r2SCAN+rVV10 predicts that NiCoS4 (space group P2/m) (remark: metallic, and in good metals electrons carry most of the heat) has a bulk over shear modulus of 2.03, a longitudinal sound speed of 5.12 km/s, a transverse sound speed of 2.79 km/s, a mean sound speed of 3.11 km/s, a Debye temperature of 375 K and a minimum lattice thermal conductivity of 0.97 W/(m K). r²SCAN gives Y₂Nb₂C₃ (space group C2/m, no. 12) an electrons per atom (filled shells, Y 4d) of 2.0, an electrons per atom (filled shells, Nb 4d) of 3.9, an electrons per atom (filled shells, C 2p) of 3.2 and a band centre from the Fermi level (filled shells, C 2p) of -2.94 eV. r2SCAN+U shifted to the HSE06 gap gives CaCrSiO₅ (space group C2/c, no. 15) a refractive index at 589 nm (perpendicular to the bc plane) of 1.99, a refractive index at 589 nm (along b) of 2.21 and a refractive index at 589 nm (along c) of 12.34. r²SCAN gives Y₂NiRu (space group Fm-3m, no. 225) an elastic constant (C11) of 174 GPa, an elastic constant (C12) of 63.5 GPa and an elastic constant (C44) of 44.9 GPa. r²SCAN gives Ca₃Ag₄Al₂ (space group C2/m, no. 12) (remark: metallic, and in good metals electrons carry most of the heat) a bulk over shear modulus of 2.46, a longitudinal sound speed of 4.07 km/s, a transverse sound speed of 2.09 km/s, a mean sound speed of 2.34 km/s, a Debye temperature of 245 K and a minimum lattice thermal conductivity of 0.57 W/(m K). r²SCAN gives Ba3Cu2Sn7 (space group Cmmm) a width of hyperbolic range of 0.00 eV and a mean interband ε2 from 800 to 2500 nm of 43. r²SCAN predicts that Ti2AuAl2 (space group P4/mbm) has a mean interband ε2 from 800 to 2500 nm of 31. r2SCAN+rVV10 predicts that Mn(C₃H₆O)₂(SCN)₂ (space group P-1, no. 2) has a formation energy of -0.28 eV per atom.